At the r2SCAN level, Ta<sub>2</sub>TeSe<sub>2</sub> (space group #11) shows an interband ε2 (0.5 eV) of 34, an interband ε2 (0.75 eV) of 19, an interband ε2 (1 eV) of 11, an interband ε2 (1.25 eV) of 9.9, an interband ε2 (1.5 eV) of 8.2 and an interband ε2 (2 eV) of 7.3.
At the r2SCAN level, YSc2AuN (space group #123) shows an interband ε2 (3 eV) of 8.7 and an interband ε2 (5 eV) of 7.1.
At the r2SCAN level, MgCu<sub>2</sub>Ga<sub>3</sub> (space group #71) shows an interband ε2 (0.5 eV) of 102, an interband ε2 (0.75 eV) of 83, an interband ε2 (1 eV) of 59, an interband ε2 (1.25 eV) of 44, an interband ε2 (1.5 eV) of 41 and an interband ε2 (2 eV) of 27.
At the r2SCAN level, V<sub>2</sub>Cr<sub>3</sub>Ge (space group #194) shows an interband ε2 (3 eV) of 24 and an interband ε2 (5 eV) of 9.0.
At the r2SCAN level, Sc<sub>2</sub>SbSe (space group #59) shows an interband ε2 (0.5 eV) of 2.7, an interband ε2 (0.75 eV) of 9.0, an interband ε2 (1 eV) of 9.2, an interband ε2 (1.25 eV) of 8.3, an interband ε2 (1.5 eV) of 8.9 and an interband ε2 (2 eV) of 9.0.
At the r2SCAN level, ScZr2InN (space group P4/mmm) shows an interband ε2 (0.5 eV) of 22, an interband ε2 (0.75 eV) of 25, an interband ε2 (1 eV) of 21, an interband ε2 (1.25 eV) of 17, an interband ε2 (1.5 eV) of 13 and an interband ε2 (2 eV) of 19.
At the r2SCAN level, Pd<sub>2</sub>Pt<sub>6</sub>In (space group #12) shows an interband ε2 (0.5 eV) of 103, an interband ε2 (0.75 eV) of 63, an interband ε2 (1 eV) of 42, an interband ε2 (1.25 eV) of 31, an interband ε2 (1.5 eV) of 26 and an interband ε2 (2 eV) of 19.
According to r2SCAN, Ta<sub>7</sub>Ir<sub>6</sub>B<sub>8</sub> (space group #175) has an interband ε2 (0.5 eV) of 68, an interband ε2 (0.75 eV) of 59, an interband ε2 (1 eV) of 42, an interband ε2 (1.25 eV) of 44, an interband ε2 (1.5 eV) of 38 and an interband ε2 (2 eV) of 27.
According to r2SCAN, NbCuGeSi (space group #129) has an interband ε2 (0.5 eV) of 21, an interband ε2 (0.75 eV) of 18, an interband ε2 (1 eV) of 21, an interband ε2 (1.25 eV) of 27, an interband ε2 (1.5 eV) of 20 and an interband ε2 (2 eV) of 31.
According to r2SCAN, Ga<sub>2</sub>Al<sub>2</sub>Sn (space group #139) has an interband ε2 (0.5 eV) of 53, an interband ε2 (0.75 eV) of 70, an interband ε2 (1 eV) of 111, an interband ε2 (1.25 eV) of 76, an interband ε2 (1.5 eV) of 72 and an interband ε2 (2 eV) of 48.
At the r2SCAN level, La<sub>6</sub>Co<sub>2</sub>In (space group #12) shows an interband ε2 (3 eV) of 13 and an interband ε2 (5 eV) of 5.8.
According to r2SCAN, NiCuAu (space group #63) has an interband ε2 (3 eV) of 9.8 and an interband ε2 (5 eV) of 5.1.
According to r2SCAN, Pd3GaSb (space group P21/m) has an interband ε2 (3 eV) of 11 and an interband ε2 (5 eV) of 6.9.
According to r2SCAN, Co<sub>4</sub>Pt (space group #87) has an interband ε2 (0.5 eV) of 107, an interband ε2 (0.75 eV) of 63, an interband ε2 (1 eV) of 39, an interband ε2 (1.25 eV) of 31, an interband ε2 (1.5 eV) of 25 and an interband ε2 (2 eV) of 21.
According to r2SCAN, Rh<sub>3</sub>P<sub>2</sub> (space group #115) has an interband ε2 (0.5 eV) of 50, an interband ε2 (0.75 eV) of 36, an interband ε2 (1 eV) of 22, an interband ε2 (1.25 eV) of 15, an interband ε2 (1.5 eV) of 14 and an interband ε2 (2 eV) of 19.
At the r2SCAN level, Y<sub>2</sub>Zr<sub>3</sub>Ir<sub>2</sub> (space group #12) shows an interband ε2 (0.5 eV) of 78, an interband ε2 (0.75 eV) of 49, an interband ε2 (1 eV) of 38, an interband ε2 (1.25 eV) of 31, an interband ε2 (1.5 eV) of 24 and an interband ε2 (2 eV) of 19.
At the r2SCAN level, CaNi<sub>2</sub>Zn<sub>2</sub> (space group #139) shows an interband ε2 (3 eV) of 9.2 and an interband ε2 (5 eV) of 2.9.
At the r2SCAN level, Ni<sub>4</sub>IrPd<sub>3</sub> (space group #139) shows an interband ε2 (3 eV) of 12 and an interband ε2 (5 eV) of 5.0.
According to r2SCAN, ZrAsSe (space group P4/nmm) has an interband ε2 (0.5 eV) of 7.2, an interband ε2 (0.75 eV) of 6.3, an interband ε2 (1 eV) of 9.3, an interband ε2 (1.25 eV) of 11, an interband ε2 (1.5 eV) of 12 and an interband ε2 (2 eV) of 11.
According to r2SCAN, Ti<sub>3</sub>Nb<sub>2</sub>Ga<sub>2</sub> (space group #166) has an interband ε2 (3 eV) of 20 and an interband ε2 (5 eV) of 11.
According to r2SCAN, Ba<sub>2</sub>CuAu<sub>4</sub>Ga<sub>3</sub> (space group #115) has an interband ε2 (3 eV) of 6.4 and an interband ε2 (5 eV) of 5.8.
According to r2SCAN, Ni<sub>9</sub>InSb<sub>2</sub> (space group #123) has an interband ε2 (3 eV) of 8.4 and an interband ε2 (5 eV) of 8.9.
At the r2SCAN level, Sc<sub>4</sub>NiRh<sub>2</sub>Pd (space group #166) shows an interband ε2 (0.5 eV) of 81, an interband ε2 (0.75 eV) of 28, an interband ε2 (1 eV) of 12, an interband ε2 (1.25 eV) of 9.0, an interband ε2 (1.5 eV) of 9.5 and an interband ε2 (2 eV) of 7.7.
At the r2SCAN level, CaRhZn (space group Imma) shows an interband ε2 (0.5 eV) of 61, an interband ε2 (0.75 eV) of 52, an interband ε2 (1 eV) of 37, an interband ε2 (1.25 eV) of 29, an interband ε2 (1.5 eV) of 24 and an interband ε2 (2 eV) of 16.
According to r2SCAN+rVV10, alpha-SnO (space group P4/nmm) has an interband ε2 (3 eV) of 10 and an interband ε2 (5 eV) of 9.5.
At the r2SCAN level, TiNiB<sub>3</sub> (space group #63) shows an interband ε2 (0.5 eV) of 40, an interband ε2 (0.75 eV) of 29, an interband ε2 (1 eV) of 24, an interband ε2 (1.25 eV) of 22, an interband ε2 (1.5 eV) of 25 and an interband ε2 (2 eV) of 23.
At the r2SCAN level, Ba<sub>2</sub>Mg<sub>4</sub>AlGe<sub>3</sub> (space group #115) shows an interband ε2 (0.5 eV) of 14, an interband ε2 (0.75 eV) of 9.2, an interband ε2 (1 eV) of 12, an interband ε2 (1.25 eV) of 13, an interband ε2 (1.5 eV) of 10 and an interband ε2 (2 eV) of 12.
At the r2SCAN+rVV10 level, SrC<sub>18</sub> (space group #189) shows an interband ε2 (0.5 eV) of 3.7, an interband ε2 (0.75 eV) of 28, an interband ε2 (1 eV) of 15, an interband ε2 (1.25 eV) of 2.3, an interband ε2 (1.5 eV) of 2.2 and an interband ε2 (2 eV) of 2.1.
According to r2SCAN, MgRu<sub>4</sub>Si<sub>3</sub> (space group #123) has an interband ε2 (3 eV) of 17 and an interband ε2 (5 eV) of 7.8.
According to r2SCAN, Sr2Pd3AuSb4 (space group P-4m2) has an interband ε2 (0.5 eV) of 70, an interband ε2 (0.75 eV) of 46, an interband ε2 (1 eV) of 32, an interband ε2 (1.25 eV) of 21, an interband ε2 (1.5 eV) of 13 and an interband ε2 (2 eV) of 7.4.
At the r2SCAN level, Ba2NiSi3 (space group P-62m) shows an interband ε2 (0.5 eV) of 21, an interband ε2 (0.75 eV) of 20, an interband ε2 (1 eV) of 12, an interband ε2 (1.25 eV) of 16, an interband ε2 (1.5 eV) of 12 and an interband ε2 (2 eV) of 7.9.
According to r2SCAN, SrGa<sub>4</sub>Al<sub>2</sub> (space group #71) has an interband ε2 (3 eV) of 21 and an interband ε2 (5 eV) of 6.0.